Calculated properties

Task: estimate the rev-vdW-DF2 result for Ti7Br16 (Pnnm) (remark: not checked against measurements; has imaginary modes; open d shells are described poorly without a U).
Answer: Gibbs free energy of formation at 200 °C from solid Ti and Br2 gas at 1 bar (harmonic approximation) -1.127 eV per atom, Gibbs free energy of formation at 300 °C from solid Ti and Br2 gas at 1 bar (harmonic approximation) -1.069 eV per atom and Gibbs free energy of formation at 400 °C from solid Ti and Br2 gas at 1 bar (harmonic approximation) -1.013 eV per atom

Task: estimate the ωB97M-V//ωB97X-D3(BJ) result for gaseous Co(OAc)2⁻ (rearranged, anion of: bis(acetato)cobalt).
Answer: ground-state spin multiplicity (2S + 1) 3